Computed values

formula & symmetry & functional & remark & highest Γ-point phonon frequency [cm-1] \\
\hline
Mg-Zr compound MgZr$_{3}$ & R$\bar{3}$m, no. 166 & PET-MAD-S 1.6 (machine-learned potential) & without LO-TO splitting & 229 \\